* CrTaO4 (space group I41md): PBE maximum local spin moment 2.982 μB
* perovskite KNiF3 (space group Pm-3m): r2SCAN+rVV10 maximum local spin moment 1.676 μB; vs experiment: ordered moment = 1.9 μB (perovskite, for Ni, neutron diffraction)
* Sr2MgH6 (space group P-3m1), neutral H vacancy defect, 27-atom cell: PBE+D3(BJ) maximum local spin moment 0.036 μB
* NaH3SO5 (space group Cc), N substituting for O (site 5 of 5), 10% N: PBEsol (remark: doubtful) maximum local spin moment 0.263 μB